{"compound": "TlC4O2F2", "space_group": "P-1", "system": "+1.5% uniaxial strain along [010]", "method": "r²SCAN", "strain-induced change in total energy [meV atom⁻¹]": 0.009, "uniaxial normal stress (compression negative) [GPa]": 0.294}
{"compound": "BiSb3SeTe5", "system": "sheet, +4% uniaxial strain in its plane, at right angles to a shortest lattice vector, other dimensions held", "method": "MACE-MPA-0 (machine-learned potential)", "strain-induced change in total energy [meV atom⁻¹]": 6.947, "2D uniaxial stress σ (positive in tension) [N/m]": 1.608}
{"compound": "GaAl4N2P3", "space_group": "R3m", "system": "-0.8% biaxial strain in the (10-10) plane", "method": "BEEF-vdW", "strain-induced change in total energy [meV atom⁻¹]": 1.347, "average in-plane normal stress (+ tensile, − compressive) [GPa]": -1.619}
{"compound": "SrTiN2O8", "space_group": "No. 15", "system": "biaxial ε_∥ = -1.2%, (100) plane", "method": "CHGNet 0.3.0+D3(BJ) (machine-learned potential)", "strain-induced change in total energy [meV atom⁻¹]": 1.422, "average in-plane normal stress (+ tensile, − compressive) [GPa]": -1.756}
{"compound": "rock-salt YN", "space_group": "Fm-3m", "system": "+1.6% biaxial strain in the (110) plane, other dimensions held", "method": "PBEsol", "strain-induced change in total energy [meV atom⁻¹]": 9.399, "average in-plane normal stress (+ tensile, − compressive) [GPa]": 6.395}
{"compound": "demicheleite-(Br) (BiSBr)", "space_group": "Pnma", "system": "+3.6% biaxial strain in the (010) plane", "method": "rev-vdW-DF2", "strain-induced change in total energy [meV atom⁻¹]": 7.301, "average in-plane normal stress (+ tensile, − compressive) [GPa]": 1.170}
{"compound": "Sr2AlNbO6", "space_group": "No. 225", "system": "biaxial ε_∥ = +0.75%, (111) plane", "method": "r2SCAN+rVV10", "strain-induced change in total energy [meV atom⁻¹]": 1.652, "average in-plane normal stress (+ tensile, − compressive) [GPa]": 2.980}
{"compound": "Pb4SnS3Se2", "space_group": "No. 139", "system": "+2% strain along [110], no Poisson relaxation", "method": "PBEsol", "strain-induced change in total energy [meV atom⁻¹]": 4.255, "uniaxial normal stress (compression negative) [GPa]": 2.513}
{"compound": "Zn4AlGaO7", "space_group": "No. 194", "system": "biaxial ε_∥ = +3%, (0001) plane", "method": "PBEsol", "strain-induced change in total energy [meV atom⁻¹]": 17.19, "average in-plane normal stress (+ tensile, − compressive) [GPa]": 8.199}
{"compound": "α-AgSbS2", "space_group": "C2/c", "system": "+2.4% biaxial strain in the (100) plane", "method": "PET-OMat-S (machine-learned potential)", "strain-induced change in total energy [meV atom⁻¹]": 2.244, "average in-plane normal stress (+ tensile, − compressive) [GPa]": 0.565}
{"compound": "CaZnO2", "space_group": "No. 59", "system": "biaxial ε_∥ = +1.2%, (001) plane", "method": "PET-OMAD-S (machine-learned potential)", "strain-induced change in total energy [meV atom⁻¹]": 2.760, "average in-plane normal stress (+ tensile, − compressive) [GPa]": 3.144}
{"compound": "Nb3Au2", "space_group": "No. 139", "system": "biaxial ε_∥ = +0.5%, (001) plane", "method": "PET-OMAD-S (machine-learned potential)", "strain-induced change in total energy [meV atom⁻¹]": 0.716, "average in-plane normal stress (+ tensile, − compressive) [GPa]": 1.321}